DFT results

Task: estimate the PBE result for a TiTaCo2Si2(100) slab (Pmn21) (3.6 Å film).
Answer: WF 4.46 eV

Task: estimate the PBEsol result for a HfCoSi(110) slab (F-43m) (10.1 Å film).
Answer: WF 3.98 eV

Task: estimate the PBEsol result for a NbAl(010) slab (Cmmm) (6.4 Å film).
Answer: WF 4.16 eV

Task: estimate the LDA result for the (111) surface of Sc (Fm-3m) (8.1 Å film).
Answer: WF 3.11 eV
As measured, Sc (phase not stated) has a work function of 3.5 eV (polycrystal, preferred literature value).

Task: estimate the PBE result for a B2 LaHg(110) slab (16.6 Å film).
Answer: WF 3.02 eV

Q: What does PBE give for a TiMoN2(10-10) slab (P-3m1) (12.2 Å film)?
A: The WF is 4.09 eV.

Q: What does r2SCAN give for a (10-10) slab of molybdenum mononitride (MoN) (P63/mmc) (5.0 Å film)?
A: The WF is 4.47 eV.
Measurements on MoN (phase not stated) find a work function of 5.33 eV (capacitor top electrode material).

Task: estimate the PBEsol result for a NbMoSi4(100) slab (Cmmm) (6.9 Å film).
Answer: WF 4.34 eV

Task: estimate the r2SCAN result for a fluorite-type Al2Cu(111) slab (Fm-3m) (6.6 Å film).
Answer: WF 4.38 eV

Task: estimate the r2SCAN result for the (0001) surface of Ag3Cd (P63/mmc) (4.8 Å film).
Answer: WF 4.38 eV

Task: estimate the PBEsol result for substitutional chlorine on the sulfur site (next to 2 Ga and 1 In) in a sheet of In3Ga3S2Se4 (25% Cl).
Answer: WF 4.05 eV

Task: estimate the LDA result for a (110) slab of nickel (Ni) (14.7 Å film).
Answer: WF 4.42 eV
Measurements on it find a work function of 5.04 eV (fcc, single crystal, (110) face, photoemission).